Computed values

free-standing (101) slab of polar orthorhombic (Pca21) ZrO$_{2}$ with 7 cation layers, polar axis c, bare
functional: r2SCAN+rVV10
remark: not checked against measurements
bulk energy of the parent phase with respect to monoclinic P21/c bulk: 34.8 meV per cation

freestanding Hf$_{0.5}$Zr$_{0.5}$O$_{2}$ membrane with (112) faces and 8 cation layers, derived from the tetragonal P42/nmc polymorph, indexed on a 3.6 × 3.6 × 5.2 Å cell, Hf and Zr in alternate planes, with 1 H2O taken up on each face per 37 Å² cell
functional: r2SCAN on r2SCAN+rVV10 geometries
remark: not checked against measurements
bulk energy of the parent phase with respect to monoclinic P21/c bulk: 114.1 meV per cation